{"formula": "orthorhombic MnCrTe2I", "sg": "No. 62", "case": "transition: Curie", "xc": "r2SCAN fit to orders", "spin-wave stiffness by the fit to orders [meV Å²]": 111}